{"compound": "Sc₅Fe₂Cu", "space_group": "Fmmm, No. 69", "system": "Li at the Cu position, 1 in every 4 substituted", "method": "PBEsol", "density of states within about 0.4 eV of the Fermi energy [states/eV per atom]": 1.142}